Simulation summary

SmAsO$_4$ in I4$_1$/amd, #141 by r²SCAN → rms displacement along one axis at 298 K (Sm) 0.067 Å, rms displacement along one axis at 298 K (As) 0.065 Å, rms displacement along one axis at 298 K (O) 0.094 Å
BaMn2O3 in Immm by r²SCAN+U → rms displacement along one axis at 298 K (Ba) 0.088 Å, rms displacement along one axis at 298 K (Mn) 0.080 Å, rms displacement along one axis at 298 K (O) 0.091 Å